DFT results

rhombohedral CdK2Cs2AsP (space group R-3m) (R-3m order with 0% unlike pairs) was studied in DFT-PBEsol, where its volume equals 40.7 Å³/atom.
Within PET-MAD-S 1.6+D3(BJ) (machine-learned potential), MgSn5O6 (space group P4mm) (at 6 GPa) is found to have a volume of 14.9 Å³/atom.
1T-SiTe2 (space group P-3m1) was studied in HSE06+D3(BJ), where its volume equals 25.3 Å³/atom.
Within HSEsol, monoclinic Al4La3Ge2 (space group C2/m) is found to have a volume of 23.5 Å³/atom.